{"formula": "IrAg2O4", "sg": "C2/m, #12", "xc": "r2SCAN", "volume [Å³/atom]": 12.7}
{"formula": "ScLa2LiS5", "sg": "Cmc21, #36", "xc": "r2SCAN", "energy above the hull (EAH) [meV/atom]": 43, "cohesive energy (E_coh) [eV atom⁻¹]": 5.39, "ρ [g/cm³]": 4.20}
{"formula": "GaZnSc4", "sg": "P21/m, #11", "xc": "r2SCAN", "imaginary part of the dielectric constant due to interband transitions at 0.5 eV": 40, "imaginary part of the dielectric constant due to interband transitions at 0.75 eV": 34, "imaginary part of the dielectric constant due to interband transitions at 1 eV": 35, "imaginary part of the dielectric constant due to interband transitions at 1.25 eV": 34, "imaginary part of the dielectric constant due to interband transitions at 1.5 eV": 25, "imaginary part of the dielectric constant due to interband transitions at 2 eV": 17}
{"formula": "Y3SeBr7", "sg": "P3m1, #156", "xc": "r2SCAN+rVV10", "average QTAIM atomic volume of Y [Å³]": 14.9, "average QTAIM atomic volume of Se [Å³]": 39.0, "average QTAIM atomic volume of Br [Å³]": 39.5}
{"formula": "GaCuY", "sg": "C2/m, #12", "xc": "r2SCAN", "Y 4d partial density of states at the Fermi level per eV per Y atom": 0.69, "Cu 3d partial density of states at the Fermi level per eV per Cu atom": 0.093, "Ga 4s partial density of states at the Fermi level per eV per Ga atom": 0.026, "Ga 4p partial density of states at the Fermi level per eV per Ga atom": 0.44}
{"formula": "TbErSe2Br2", "sg": "Pmm2", "xc": "r2SCAN+rVV10", "mh* along a [m_0]": 0.44, "hole effective mass along the b axis [m_0]": 0.62}
{"formula": "BaCaTe2", "sg": "I41/amd", "xc": "r2SCAN+rVV10", "enthalpy of formation [eV atom⁻¹]": -1.96}
{"formula": "Pd2Ni2Ti2ZrAs4", "sg": "Pm, #6", "xc": "r2SCAN", "plasma energy ħω_p [eV]": 0.93, "rms electron group velocity at EF [×10⁵ m/s]": 1.89, "interconnect figure of merit ρλ [×10⁻¹⁶ Ω m²]": 112, "smallest principal plasma frequency [eV]": 0.72, "maximum plasma frequency [eV]": 1.10, "ρ × λ (best axis) [×10⁻¹⁶ Ω m²]": 78.0}
{"formula": "ZnPdTb", "sg": "P-62m, #189", "xc": "r2SCAN", "density of states at the Fermi level [per eV per atom]": 0.69}
{"formula": "NiCo2V", "sg": "R-3m, #166", "xc": "r2SCAN", "closest V–Co contact distance [Å]": 2.41, "closest Co–Ni contact distance [Å]": 2.47, "closest V–Ni contact distance [Å]": 2.49}
{"formula": "Tl3Co2PaO6", "sg": "C2/m", "xc": "r2SCAN+U shifted to the HSE06 gap", "refractive index at 589 nm nearly normal to the ab plane": 2.99, "b-axis refractive index at 589 nm": 3.55, "refractive index at 589 nm for light polarized at 3° to a": 3.62}
{"formula": "Ca2Ru2CAs2", "sg": "C2/m", "xc": "r2SCAN", "average QTAIM atomic volume of Ca [Å³]": 13.5, "average QTAIM atomic volume of Ru [Å³]": 18.8, "average QTAIM atomic volume of C [Å³]": 13.8, "average QTAIM atomic volume of As [Å³]": 25.1}